r²SCAN gives Mn substituting for Al (site 1 of 2) in D022 VAl3 [I4/mmm] (3.7% Mn) a DOS within ~0.4 eV of E$_{F}$ of 0.304 states/eV per atom, a spin polarization near the Fermi level of -20.63 %, a total spin moment m$_{s}$ of the cell of 6.128 μ_B and a largest atomic spin magnetic moment of 3.679 μ_B.
LDA predicts that rhombohedral Ga$_{5}$N$_{3}$P$_{2}$ [R3m] has a DOS within ~0.4 eV of E$_{F}$ of 0.055 states/eV per atom.
r²SCAN predicts that tetragonal TiV$_{2}$N (titanium vanadium nitride) [P4/nmm] has a DOS within ~0.4 eV of E$_{F}$ of 0.766 states/eV per atom.
rVV10 predicts that Cl substituting for Se (site 1 of 2) in 4Hb-TaSe2 [P63/mmc] (1 in 24) has a DOS within ~0.4 eV of E$_{F}$ of 0.596 states/eV per atom.
MS-PBEl predicts that monoclinic HfNb$_{17}$C$_{15}$ (hafnium niobium carbide) [Cm] has a DOS within ~0.4 eV of E$_{F}$ of 0.323 states/eV per atom.
r2SCAN+rVV10 predicts that a Fe-for-Co substitution (next to 8 Co and 4 Rh) in tetragonal Rh-Co compound Rh$_{4}$Co$_{5}$ [I4/mmm] (1 out of 15) has a DOS within ~0.4 eV of E$_{F}$ of 0.916 states/eV per atom, a spin polarization near the Fermi level of -43.67 %, a total spin moment m$_{s}$ of the cell of 42.48 μ_B and a largest atomic spin magnetic moment of 3.170 μ_B.
r²SCAN predicts that a neutral Al-on-Cu antisite defect in trigonal Hf-Rh-Cu-Al compound Hf$_{3}$RhCu$_{2}$Al$_{3}$ [P31m] (supercell size: 54 atoms) has a DOS within ~0.4 eV of E$_{F}$ of 0.521 states/eV per atom.
PBEsol predicts that orthorhombic TiMo$_{2}$TaSi$_{4}$ (titanium molybdenum tantalum silicide) [Pmm2] has a DOS within ~0.4 eV of E$_{F}$ of 0.480 states/eV per atom.
PBEsol gives a neutral O self-interstitial in trigonal RaPtBiO$_{6}$ (radium platinum bismuth oxide) [P312] (supercell size: 27 atoms) a DOS within ~0.4 eV of E$_{F}$ of 0.675 states/eV per atom.
HSE06 predicts that Si substituting for Ge in BaPd3Ge [Imma] (1 in 6) has a DOS within ~0.4 eV of E$_{F}$ of 0.352 states/eV per atom.
WC gives a Hf-for-Nb substitution in orthorhombic NbPtSi (niobium platinum silicide) [Pnma] (1 out of 8) a DOS within ~0.4 eV of E$_{F}$ of 0.553 states/eV per atom.
SOGGA gives tetragonal Nb$_{4}$ZnSi (niobium zinc silicide) [P4/mcc] a DOS within ~0.4 eV of E$_{F}$ of 0.719 states/eV per atom.
HSE06 predicts that monoclinic Pb$_{3}$SnCd$_{2}$Be$_{2}$As$_{8}$ [C2] has a DOS within ~0.4 eV of E$_{F}$ of 0.054 states/eV per atom.
mBEEF gives a Ni-for-Au substitution in tetragonal Nb-Ru-Au compound Nb$_{2}$Ru$_{2}$Au [P4/mbm] (1 out of 6) a DOS within ~0.4 eV of E$_{F}$ of 0.602 states/eV per atom.
PBEsol predicts that a Bi-for-Ta substitution in trigonal HfZrTaS$_{6}$ (hafnium zirconium tantalum sulfide) [P3m1] (1 out of 4) has a DOS within ~0.4 eV of E$_{F}$ of 0.204 states/eV per atom.
PBEsol gives a Hg-for-Zn substitution in hexagonal Mg-La-Zn compound Mg$_{2}$LaZn$_{3}$ [P6/mmm] (1 out of 18) a DOS within ~0.4 eV of E$_{F}$ of 0.446 states/eV per atom.
r2SCAN+SOC gives Zn substituting for Al (site 7 of 7) in Ti5Al11 [P4mm] (1 in 22) a DOS within ~0.4 eV of E$_{F}$ of 0.441 states/eV per atom.
BLYP predicts that neutral B in an interstitial position in cubic Sc$_{4}$Si$_{3}$ (scandium silicide) [I$\bar{4}$3d] (supercell size: 28 atoms) has a DOS within ~0.4 eV of E$_{F}$ of 0.514 states/eV per atom.
OFR2 gives neutral H in an interstitial position in orthorhombic Hf-Zr-Ru compound Hf$_{3}$ZrRu$_{4}$ [Pmmm] (supercell size: 32 atoms) a DOS within ~0.4 eV of E$_{F}$ of 0.358 states/eV per atom.
PBEsol gives Lu substituting for Sc in Sc3RuGa3Ge2 [P31m] (1 in 9) a DOS within ~0.4 eV of E$_{F}$ of 0.325 states/eV per atom.
HSE06 gives a neutral Mg vacancy (site 2 of 3) in orthorhombic Mg-Y-Bi compound Mg$_{5}$Y$_{6}$Bi [Immm] (supercell size: 24 atoms) a DOS within ~0.4 eV of E$_{F}$ of 0.748 states/eV per atom.
PBEsol gives a Sb-for-Si substitution (site 2 of 5) in tetragonal W$_{3}$Mo$_{2}$Si$_{10}$ (tungsten molybdenum silicide) [I4/mmm] (10% Sb doping) a DOS within ~0.4 eV of E$_{F}$ of 0.221 states/eV per atom.
r2SCAN+SOC predicts that tetragonal Ca$_{5}$GaGe$_{2}$ (calcium gallium germanide) [I4/mcm] has a DOS within ~0.4 eV of E$_{F}$ of 0.600 states/eV per atom.
LDA predicts that tetragonal MoOI$_{4}$ [I4/m] has a DOS within ~0.4 eV of E$_{F}$ of 0.504 states/eV per atom.